Simulation summary

## hexagonal La2O3, Zr on the La site
r2SCAN with HSE06 band edges results
remark: a charge may not be stable; less sure for a partly filled d or f shell; r2SCAN misplaces the host's 4f levels; a lower state may be missing; the host's gap may be too narrow; this method missed its lab check
trap level Et − Ev (+/-): 4.71 eV
trap depth Ec − Et (+/-): 0.57 eV

## m-ZrO2, vanadium on the Zr site
DD-RSH-CAM results
remark: less sure for a partly filled d or f shell; this method missed its lab check
trap level Et − Ev (+/0): 1.93 eV
trap depth Ec − Et (+/0): 4.36 eV
trap level Et − Ev (0/-): 2.62 eV
trap depth Ec − Et (0/-): 3.67 eV
trap level Et − Ev (-/2-): 5.07 eV
trap depth Ec − Et (-/2-): 1.22 eV

## 1T-HfS2 (P-3m1), interstitial C
r2SCAN+rVV10 with HSE06 band edges results
remark: a lower state may be missing
trap level Et − Ev (4+/2+): 0.44 eV
trap depth Ec − Et (4+/2+): 1.42 eV

## S substitutional at the W site of freestanding single-layer 2H-WS2
r2SCAN+rVV10+SOC results
remark: such values missed their lab check
trap level Et − Ev (+/0): -0.14 eV
trap depth Ec − Et (+/0): 1.85 eV
vacuum-referenced (+1/0) charge transition level: -5.86 eV
trap level Et − Ev (0/-): 1.25 eV
trap depth Ec − Et (0/-): 0.46 eV
vacuum-referenced (0/-1) charge transition level: -4.48 eV

## freestanding 2H-phase MoS2 monolayer with one S atom replaced by N under 4% in-plane biaxial tension
r2SCAN+rVV10 results
remark: such values missed their lab check
trap level Et − Ev (+/0): -0.16 eV
trap depth Ec − Et (+/0): 1.04 eV
vacuum-referenced (+1/0) charge transition level: -6.06 eV
trap level Et − Ev (0/-): 0.67 eV
trap depth Ec − Et (0/-): 0.21 eV
vacuum-referenced (0/-1) charge transition level: -5.23 eV

## Ge, substitutional S impurity, M_tot = 1 μ_B at q = +1, M_tot = 0 μ_B at q = 0
DD-r2SCAN results
remark: it has rearranged away from the named sites
trap level Et − Ev (+/0): 0.42 eV
trap depth Ec − Et (+/0): 0.28 eV
lab value: Ge (Fd-3m): defect level below the conduction band = 0.3 eV (for S, donor (+/0), substitutional)

## 3C-SiC (F-43m, No. 216), Zr on the C site
r2SCAN with HSE06 band edges results
remark: less sure for a partly filled d or f shell; a charge may not be stable; an unsure finite-size correction
trap level Et − Ev (4+/3+): 0.17 eV
trap depth Ec − Et (4+/3+): 2.06 eV

## ZnSe, interstitial B
G0W0@r2SCAN + r2SCAN relaxation energies results
remark: a lower state may be missing; the host's gap may be too narrow; not converged with the cell's size; not checked against measurements
trap level Et − Ev (+/0): 2.06 eV
trap level Et − Ev (0/-): 2.46 eV

## Si, interstitial Ir, M_tot = 0 μ_B at q = +1, M_tot = 1 μ_B at q = 0
DD-r2SCAN results
remark: the spin is unsure
trap level Et − Ev (+/0): 0.25 eV
trap depth Ec − Et (+/0): 0.90 eV
lab value: Si (Fd-3m): defect level below the conduction band = 0.16 eV (for Ir, donor, interstitial, tentative assignment)

## ordered Ge0.25Si0.75 (P-4m2, No. 115), N on the Ge site, ordered alloy
DD-RSH-CAM results
remark: this method missed its lab check
trap level Et − Ev (+/0): 0.26 eV
trap depth Ec − Et (+/0): 0.63 eV
trap level Et − Ev (0/-): 0.69 eV
trap depth Ec − Et (0/-): 0.20 eV

## wurtzite GaN (P63mc), Mn on Ga's site next to a vacancy of Ga, net spin 3 μB at charge -2 and 4 μB at charge -3
r2SCAN results
remark: this method missed its lab check
trap level Et − Ev (2-/3-): 2.17 eV
trap depth Ec − Et (2-/3-): 0.20 eV

## GaAl3P4 (P-43m), Mo on Al's site, an ordered alloy
r2SCAN with HSE06 band edges results
remark: less sure for a partly filled d or f shell
trap level Et − Ev (+/0): 1.37 eV
trap depth Ec − Et (+/0): 0.94 eV
trap level Et − Ev (0/-): 2.05 eV
trap depth Ec − Et (0/-): 0.26 eV

## tetragonal BaTiO3, Y on the Ba site
DD-RSH-CAM results
remark: the perfect host is probably unstable at 0 K; this method missed its lab check
trap level Et − Ev (+/0): 3.65 eV
trap depth Ec − Et (+/0): 0.70 eV

## InAl7N8 (Cm), Ru on In's site, an ordered alloy
r2SCAN with HSE06 band edges results
remark: less sure for a partly filled d or f shell; the host's gap may be too narrow
trap level Et − Ev (2+/+): 1.08 eV
trap depth Ec − Et (2+/+): 3.45 eV
trap level Et − Ev (+/0): 2.98 eV
trap depth Ec − Et (+/0): 1.55 eV
trap level Et − Ev (0/-): 3.53 eV
trap depth Ec − Et (0/-): 1.00 eV

## beta-Si3N4 (P63/m), interstitial Mn
HSE06 results
remark: a lower state may be missing; less sure for a partly filled d or f shell; the carriers may be the host's own; a charge may not be stable; the host's gap may be too narrow; this method missed its lab check
trap level Et − Ev (2-/3-): 5.34 eV
trap depth Ec − Et (2-/3-): 0.43 eV

## substitutional defect O_Cl in an unsupported BiOCl sheet one monolayer thick
HSE06 results
remark: such values missed their lab check
trap level Et − Ev (0/-): 1.08 eV
trap depth Ec − Et (0/-): 2.69 eV
vacuum-referenced (0/-1) charge transition level: -7.10 eV

## 2H-MoSe2, Sn on the Se site
r2SCAN+rVV10 with HSE06 band edges results
trap level Et − Ev (0/-): 0.64 eV
trap depth Ec − Et (0/-): 0.75 eV
trap level Et − Ev (-/2-): 0.98 eV
trap depth Ec − Et (-/2-): 0.41 eV

## single F atom adsorbed on a free-standing buckled antimonene monolayer
r2SCAN+rVV10 results
remark: such values missed their lab check
trap level Et − Ev (+/0): 0.01 eV
trap depth Ec − Et (+/0): 1.49 eV
vacuum-referenced (+1/0) charge transition level: -5.06 eV
trap level Et − Ev (0/-): 0.73 eV
trap depth Ec − Et (0/-): 0.77 eV
vacuum-referenced (0/-1) charge transition level: -4.34 eV

## zinc-blende Si0.5Ge0.5 (F-43m, No. 216), Hg on the Si site, alloy with ordered site occupancy, spin-only moment 1 μ_B at charge state -1, 0 μ_B at charge state -2
HISS results
remark: this method missed its lab check
trap level Et − Ev (-/2-): 0.77 eV
trap depth Ec − Et (-/2-): 0.58 eV

## inverse spinel Zn2SnO4 (P4122, No. 91), interstitial Mg
DD-RSH-CAM + a hydrogenic model with r2SCAN's band mass results
remark: a lower state may be missing; the guest may have taken a host atom's site; the host's gap may be too wide; this method missed its lab check
trap level Et − Ev (2+/+): 4.67 eV
trap depth Ec − Et (2+/+): 0.11 eV

## α-quartz SiO2, interstitial Pd
r2SCAN with HSE06 band edges results
remark: a lower state may be missing; less sure for a partly filled d or f shell; an unsure finite-size correction; the host's gap may be too narrow
trap level Et − Ev (2+/+): 1.24 eV
trap depth Ec − Et (2+/+): 6.56 eV

## ordered Hf0.5Zr0.5O2 (Cmmm, No. 65), interstitial Cr
r2SCAN with HSE06 band edges results
remark: a lower state may be missing; less sure for a partly filled d or f shell; the host's gap may be too narrow
trap level Et − Ev (3+/2+): 3.50 eV
trap depth Ec − Et (3+/2+): 1.80 eV
trap level Et − Ev (2+/+): 4.31 eV
trap depth Ec − Et (2+/+): 0.99 eV
trap level Et − Ev (+/0): 4.58 eV
trap depth Ec − Et (+/0): 0.72 eV

## substitutional defect Ag_In in an unsupported InSe sheet one monolayer thick
dielectric-dependent range-separated hybrid r2SCAN results
remark: the defect holds the carrier little better than the perfect sheet does; a charge is only barely stable; such values missed their lab check
trap level Et − Ev (2+/+): 0.10 eV
trap depth Ec − Et (2+/+): 3.08 eV
vacuum-referenced (+2/+1) charge transition level: -6.85 eV
trap level Et − Ev (+/0): 0.29 eV
trap depth Ec − Et (+/0): 2.89 eV
vacuum-referenced (+1/0) charge transition level: -6.66 eV

## InP, vacancy on the P sublattice, M_tot = 0 μ_B at q = +3, M_tot = 1 μ_B at q = +2
r2SCAN results
remark: one charge is never the lowest (negative U); this method missed its lab check
trap level Et − Ev (3+/2+): 0.12 eV
trap depth Ec − Et (3+/2+): 0.91 eV

## baddeleyite-type HfO2, Se on the O site, O site with Hf coordination number 4 and average bond distance 2.20 Å, supercell moment 1 μB for charge +5, 0 μB for charge +4
HSE06 results
remark: it has rearranged away from the named sites; one charge is never the lowest (negative U); an unsure charge correction; the host itself traps this carrier about as well
trap level Et − Ev (5+/4+): 0.05 eV
trap depth Ec − Et (5+/4+): 5.67 eV

## beta-Ga2O3 (C2/m), vacancy of O next to interstitial H, on the O site with 4 Ga neighbours at a mean 2.01 Å, net spin 0 μB at charge +3 and 1 μB at charge +2, in a metastable form at charge +2
HISS results
remark: one charge is never the lowest (negative U); the pair isn't bound at some charges; this method missed its lab check
trap level Et − Ev (3+/2+): 4.38 eV
trap depth Ec − Et (3+/2+): 1.01 eV

## an extra Ge atom in amorphous Si3N4, mean over cells' lowest sites
DD-PBE0 on r2SCAN geometries results
remark: not checked against measurements; a learned potential made the glass; the guest binds to a flaw of the glass in some cells
trap level Et − Ev (2+/0): 2.15 eV

## substitutional defect Cu_Ga in an unsupported GaS sheet one monolayer thick
r2SCAN+rVV10 results
remark: such values missed their lab check
trap level Et − Ev (0/-): 1.44 eV
trap depth Ec − Et (0/-): 1.36 eV
vacuum-referenced (0/-1) charge transition level: -5.05 eV
trap level Et − Ev (-/2-): 2.64 eV
trap depth Ec − Et (-/2-): 0.17 eV
vacuum-referenced (-1/-2) charge transition level: -3.85 eV

## anatase TiO2, interstitial N
r2SCAN with HSE06 band edges results
remark: a lower state may be missing; the host's gap is unsure
trap level Et − Ev (3+/2+): 2.17 eV
trap depth Ec − Et (3+/2+): 1.46 eV

## MgO, S on the O site, M_tot = 0 μ_B at q = +2, M_tot = 1 μ_B at q = +1
DD-r2SCAN results
trap level Et − Ev (2+/+): 1.47 eV
trap depth Ec − Et (2+/+): 7.15 eV

## cubic BAs, W on the B site
G0W0@r2SCAN + r2SCAN relaxation energies results
remark: spin-orbit coupling matters here, and is left out; less sure for a partly filled d or f shell; not converged with the cell's size; not checked against measurements
trap level Et − Ev (+/0): 0.58 eV
trap level Et − Ev (0/-): 1.38 eV

## CuAu-I Ga0.5Al0.5As, Li on the Al site, ordered alloy
HSE06 results
remark: may be too deep
trap level Et − Ev (0/-): 0.15 eV
trap depth Ec − Et (0/-): 1.69 eV
trap level Et − Ev (-/2-): 0.50 eV
trap depth Ec − Et (-/2-): 1.35 eV